Crystal  Space group  System  Theory  Remark  Result
TiN(001)/HfO2(010)/TiN(001) heterostructure with HfO2 in the monoclinic phase  -  Ti atom (bonded to 1 C at 1.95 Å and 5 N at 2.08 to 2.21 Å; bonded to the added C; in the electrode's outer plane) at interstitial C (2.1 Å into the monoclinic HfO2(010) from the electrode's outer plane) in a stack  r²SCAN ΔSCF  atoms' shifts narrowly missed their lab check; one small model of the interface; the stack has a lower, rebuilt form; includes a wider rearrangement of the stack; atoms move off their sites  core-level Ti 2p binding-energy shift (relative to the same atom without the defect) 0.34 eV
monoclinic ZrO2  P21/c  Mg on Zr's site next to Ti on Zr's site, charge -2, atom: Ti with 7 O at 1.80 to 2.39 Å, part of the defect  HSE06 ΔSCF on r²SCAN geometries  such values missed their lab check, which had only other elements  core-level Ti 2p binding-energy shift (relative to Ti on Zr's site at charge 0) -0.59 eV